Simulation summary

Within r2SCAN, CaLaO(BO3) (space group No. 62) is found to have a convex hull distance ΔE_hull of 29 meV per atom, a cohesion energy of 6.66 eV/atom and a volumetric mass density of 4.18 g/cm3. ordered SnSe0.5S0.5 (space group No. 26) was studied in r2SCAN+rVV10 and r2SCAN, where its single-crystal elastic constant C11 equals 80.4 GPa, its single-crystal elastic constant C12 equals 32.7 GPa, its single-crystal elastic constant C13 equals 14.9 GPa, its single-crystal elastic constant C22 equals 35.8 GPa, its single-crystal elastic constant C23 equals 18.4 GPa and its single-crystal elastic constant C33 equals 55.9 GPa.